Computed values

Formula & Symmetry & System & Method & Remark & Result \\
\hline
otherwise clean InAs(111)B-2×2 & - & reaction Cl* → Cl(g) (desorption of a radical) at a surface As adatom, adjacent to a bare arsenic site, in-plane cell area 1.92 nm² & r2SCAN+rVV10 & - & As-Cl bond length before breaking 2.24 Å \\
silicon nitride wet-etch step in which H2O cleaves the Si-N bond of the model cluster Si(NH$_{2}$)$_{3}$-NH$_{2}$ in aqueous solution & - & associative pathway in pure water, 6 extra explicit H2O & LC-ωPBE-D3(BJ)/SMD//B3LYP-D4 & this method missed its lab check & Gibbs free energy of the reactant complex relative to the separated reactants at 25 °C 5.4 kJ mol⁻¹; relative Gibbs energy of TS1 (Si-O formation, 25 °C, separated reactants taken as zero) 63.8 kJ mol⁻¹; relative Gibbs energy of intermediate 1 (adduct, 25 °C, separated reactants = 0) -10.2 kJ mol⁻¹; relative free energy at 25 °C of the adduct formed as the second intermediate, with the sum of the isolated reactants set to zero -16.3 kJ mol⁻¹; Gibbs energy of the Si–N cleavage transition state (TS2) at 25 °C measured from the reactants at infinite separation -8.2 kJ mol⁻¹; Gibbs free energy of the product complex relative to the separated reactants at 25 °C -79.2 kJ mol⁻¹ \\
gas-phase protolysis MoHCp(CO)3 + HCl → MoHCl(CO)3 + CpH & - & - & r2SCAN-D4//ωB97X-D3(BJ) & the same calculation in ωB97M-V missed its lab check on activation energies & ΔH‡(298 K) relative to separated reactants on the singlet surface 124.0 kJ mol⁻¹ \\
bare β-Si3N4(0001) & - & Zr atom (bonded to 4 N, and to 3 N of the surface) of intact adsorbed Zr(NMe2)4, coverage 0.67 per nm² & r2SCAN+rVV10 & the surface is metastable, as it has a lower form; partly dissociated, with a bond stretched by over 18% & min. Zr-N bond distance 2.13 Å; Zr-N bond length (max) 2.50 Å; minimum Zr–N bond distance to the substrate 2.36 Å; maximum Zr–N bond distance to the substrate 2.42 Å; height along the surface normal, measured from the adsorbate-free slab's topmost heavy atom 1.1 Å \\
clean m-ZrO$_{2}$($\bar{1}$11) & - & surface O atom (bonded to 3 Zr, and to Zr of the adsorbate; 0.4 Å below the adsorbate-free surface's top heavy atom) beside intact adsorbed Zr(NMe2)4, θ = 0.75 nm⁻² & r2SCAN on r2SCAN+rVV10 geometries & at best metastable, as a reacted form is lower & net Bader charge of the oxygen atom in the ground state -1.39 e; net Bader charge of the core-ionized oxygen atom, core-hole charge included -0.85 e \\
amorphous SiO$_{2}$ on single-layer MoS$_{2}$ & - & Si atom (bonded to 3 O at 1.65 to 1.66 Å and 1 Si at 2.42 Å; 1.4 Å from the defect's centre; 3.3 Å into the amorphous SiO2 from the interface) at an O vacancy (charge 0; 2.7 Å into the amorphous SiO2 from the interface) in a stack & PBEsol ΔSCF on HSE06+D3(BJ) geometries & atoms' shifts narrowly missed their lab check; one small model of the interface; the frozen core made Si's shifts 12% too large in test molecules & change in the same atom's Si 2p binding energy on introducing the defect -0.64 eV; Si 2p chemical shift due to initial-state effects, relative to the same atom in the defect-free system -0.21 eV; Si 2p chemical shift due to final-state effects, relative to the same atom in the defect-free system -0.43 eV \\
In$_{2}$O$_{3}$ in the amorphous phase & - & O atom (of a hydroxyl; neighbours In at 2.10 Å (which has 5 O), In at 2.27 Å (6 O); H at 0.981 Å; 0.98 Å from the defect) at interstitial H (charge +1; as a hydroxyl; nearest metals In at 2.6 Å, In at 2.6 Å, In at 2.6 Å, In at 2.7 Å and In at 2.8 Å) & LAK with a full core hole on r2SCAN geometries & such values missed their lab check; a learned potential made the glass & O K-edge XAS onset shift vs. the same atom in the defect-free structure 1.82 eV; centre-of-gravity shift of the O K-edge absorption spectrum with respect to the same atom in the defect-free cell 1.19 eV \\
tetragonal Zn$_{2}$SnO$_{4}$ & P4$_{1}$22 & Co$_{i}$ center & r2SCAN & - & Q$_{Bader}$(Co), q = +1 0.88 e \\
borosilicate glass with four B to 15 Si (modelled as Si30B8O72) & - & one CO2 molecule, at one cell's bottleneck, in a ring of 7 Si, 3 B and 10 O atoms, centred 2.44 Å from the nearest atom of the undisturbed glass, closest contact C to O 2.69 Å & rev-vdW-DF2 on r2SCAN+rVV10 geometries & not checked against measurements; the glass is a bond-switching model & permeation activation energy E$_{P}$ (maximum along the most favorable pathway through the glass, measured from the free gas) 0.33 eV; activation energy for diffusion, from the most stable site to the top of the easiest path through the glass 0.72 eV \\
WSi2 & I4/mmm & interstitial Si, in an open site, not as a dumbbell, lowest such form found & PBEsol + dilute-defect thermodynamics & not checked against measurements; may not be converged with the cell's size & apparent activation energy of defect formation at 300 °C in the perfectly stoichiometric compound 5.93 eV; Arrhenius formation energy at 300 °C in Si-rich material (0.2 at.% excess Si) 4.93 eV; Arrhenius formation energy at 300 °C in W-rich material (0.2 at.% excess W) 7.56 eV \\
polar orthorhombic (Pca21) Hf$_{0.5}$Zr$_{0.5}$O$_{2}$ & - & (011) thin film, in-plane biaxial strain -2%, one Hf$_{16}$Zr$_{16}$O$_{64}$ quasirandom supercell, homogeneous ferroelectric switching along the polar/spacer layer-exchange path & LDA & not checked against measurements & ferroelectric switching energy barrier 45.8 meV per formula unit; switched charge density along c divided by two (P$_{s}$) 59.7 μC cm⁻² \\
B3 AlSb & - & Ba$_{Al}$ center & DD-RSH-CAM & this method missed its lab check & upper limit of the stable charge-state range 1 e; lowest stable net charge -1 e \\
one Si atom on free-standing graphene with a four-atom hole (one C and its three neighbours) & - & at its landing site & r2SCAN+rVV10 & - & harmonic wavenumber ν̃ of the highest-frequency guest mode (rigid membrane) 460 cm⁻¹; harmonic wavenumber ν̃ of the 2nd highest guest mode (rigid membrane) 448 cm⁻¹; harmonic wavenumber ν̃ of the 3rd highest guest mode (rigid sheet) 177 cm⁻¹ \\
(101) surface of α-cristobalite SiO$_{2}$ with 4.9 Q³ silanols/nm² & - & band of the Si-O stretch of OH bonded to Hf and Si (one mode per cell) at the reacting site before the step O-Hf(OMe)3* + H2O → O-Hf(OH)(OMe)2* + MeOH (earlier: Hf(OMe)4 monomer binds at O-H and loses OMe as MeOH), in-plane cell area of 1.6 nm² & r2SCAN+rVV10 & not checked against measurements & IR intensity per cell with the field normal to the surface 73 km/mol \\
cubic Ni$_{3}$Si & Pm$\bar{3}$m & vacancy-assisted germanium migration, starting from Ge_Ni + V_Ni, lowest-energy pair with Ge moved to the Si site & RPBE on r2SCAN geometries & not checked against measurements; an upper bound; activation energies built on it missed their lab check & migration energy for three-dimensional diffusion 0.96 eV; highest saddle-point energy for solute jumps, relative to the most stable solute–vacancy pair 0.79 eV \\
hexagonal Ti$_{2}$AlC & P6$_{3}$/mmc & Cr$_{Al}$ center & RPBE on r2SCAN geometries & not checked against measurements & heat of solution of chromium (references: bulk Cr and bulk Al) 2.03 eV \\